Calculated properties

We ran PBEsol on Sb substituting for P in HfZrAsP (P63mc) (1 in 8) and found that its density of states within about 0.4 eV of the Fermi energy is 0.283 states/eV per atom.